Computed values

Task: estimate the DFT-HSE06 result for ordered Sn₀.₂Si₀.₈ [R3m] ((0001) in-plane biaxial strain of +2.4%, no out-of-plane cell relaxation).
Answer: theoretical smallest direct gap 0.716 eV

Task: estimate the WC result for FeMgSrH₆ [F4̄3m].
Answer: theoretical smallest direct gap 1.476 eV